Simulation summary

According to rev-vdW-DF2, Fe(PH3)(CO)4 (solid) (molecular crystal, space group Cc, 2 formula units per primitive cell) (remark: this method missed its lab check on differences between like compounds) has a ΔE_ZPE (gas minus crystal) of -4.3 kJ mol⁻¹.
According to rev-vdW-DF2, crystalline Ga(C5H11N)Cl3 (C5H11N SMILES: C1CCNCC1) (molecular solid, P-1, 2 f.u. per primitive cell) (remark: this method missed its lab check on differences between like compounds) has a ΔE_ZPE (gas minus crystal) of -1.7 kJ mol⁻¹.
At the rev-vdW-DF2 level, GeBr4 (solid) (molecular solid, P21/c, 4 f.u. per primitive cell) (remark: this method missed its lab check on differences between like compounds) shows a ΔE_ZPE (gas minus crystal) of -1.2 kJ mol⁻¹.
According to rev-vdW-DF2, solid Gd(iPr-guan)3 (molecular crystal, space group P-1, 2 formula units per primitive cell) (remark: this method missed its lab check on differences between like compounds) has a ΔE_ZPE (gas minus crystal) of -4.2 kJ mol⁻¹.
At the rev-vdW-DF2 level, solid Al(C9H11F6N2O)(Me)2 (C9H11F6N2O has SMILES CN(C)CCN=C(C=C([O-])C(F)(F)F)C(F)(F)F) (hypothetical molecular crystal isostructural with the In analogue, space group P21/c, 4 f.u. per primitive cell, ordered approximation to a disordered crystal) (remark: this method missed its lab check on differences between like compounds) shows a ΔE_ZPE (gas minus crystal) of -4.6 kJ mol⁻¹.
According to rev-vdW-DF2, the sublimation Al3(OMe)3Cl6(s) → Al3(OMe)3Cl6(g) (molecular solid, P21/c, 4 f.u. per primitive cell) (remark: this method missed its lab check on differences between like compounds) has a ΔE_ZPE (gas minus crystal) of -3.4 kJ mol⁻¹.
At the rev-vdW-DF2 level, Mn(C5H5)(CO)3 (solid) (molecular solid, P21/c, 4 f.u. per primitive cell) (remark: this method missed its lab check on differences between like compounds) shows a ΔE_ZPE (gas minus crystal) of -3.5 kJ mol⁻¹.
At the rev-vdW-DF2 level, solid Sn(C4H10Se)2Cl4 (C4H10Se has SMILES CC[Se]CC) (molecular crystal, space group P21/c, 2 formula units per primitive cell) (remark: this method missed its lab check on differences between like compounds) shows a ΔE_ZPE (gas minus crystal) of -3.9 kJ mol⁻¹.